Simulation summary

compound; system; functional; remark; result
am-SiO₂ with a surface OH concentration of 4.1 per nm²; "C atom (in a molecule with no bond to the surface; bonded to 3 H and N) of intact adsorbed MeNH2, 0.69 nm⁻² coverage"; r2SCAN ΔSCF on r2SCAN+rVV10 geometries; "not checked against measurements; one small patch, and a learned potential made the glass; the surface is metastable, as it has a lower form"; "core-level C 1s binding-energy shift (relative to C bonded to 3 H and N in gaseous MeNH2) 0.13 eV; initial-state part of the C 1s shift (relative to C bonded to 3 H and N in gaseous MeNH2) 0.86 eV; final-state (screening) part of the C 1s shift (relative to C bonded to 3 H and N in gaseous MeNH2) -0.73 eV"
(001)-oriented monoclinic HfO₂ after surface hydroxylation (7.6 × 10¹⁴ OH/cm² in bridging sites); "C atom (bonded to 3 H and C; 2.5 Å above the adsorbate-free surface's top heavy atom) of intact adsorbed acetylacetone (enol), 0.95 nm⁻² coverage"; PBEsol ΔSCF on r2SCAN+rVV10 geometries; "not checked against measurements; at best metastable, as a reacted form is lower"; ΔBE(C 1s) vs. C bonded to 3 H and C in Hacac(g) (heavy neighbor at 1.50 Å) -0.84 eV